Al (Fm-3m, cubic)
functional: DFT (LDA)
remark: doubtful
polycrystalline P-wave velocity: 6.593 km/s
polycrystalline shear wave velocity: 3.248 km/s
θ_D from the mean sound velocity: 432.2 K
observed: longitudinal speed of sound = 6.4 km/s (plate (bulk) velocity), transverse speed of sound = 3.13 km/s (at 5 MHz), Debye temperature = 398 K (representative value)

NiPd5 (P-62m)
functional: hybrid DFT (HSE06)
electronic density of states near the Fermi level (within about 0.2 eV): 0.597 states/eV per atom
spin polarisation of the electronic states near the Fermi level: -66.43 %
maximum local spin moment: 1.270 Bohr magnetons

Mo2PtS3Se3 (P3m1, trigonal)
functional: SCAN+rVV10
electronic density of states near the Fermi level (within about 0.2 eV): 0.253 states/eV per atom

GeSc2Te4 (R-3m, rhombohedral), biaxial ε_∥ = +1%, (0001) plane
functional: DFT (LDA)
lowest optical phonon frequency at Γ (imaginary shown as negative): 45.59 cm-1

Be2Na2AsP (C2/m, monoclinic)
functional: DFT (r2SCAN)
atomic volume: 17.9 Å³/atom

MgBaO2 (P4/nmm, tetragonal), pressurized to 12 GPa
functional: DFT (PBEsol)
remark: without LO-TO splitting
highest-frequency Γ mode without LO–TO splitting: 639 cm-1

Sc2SiGeO7 (Cm, monoclinic)
functional: EV93
average electron effective mass: 2.61 m_0

Hf2SrCa2O7 (I4/mmm, tetragonal)
functional: BEEF-vdW
atomic volume: 14.4 Å³/atom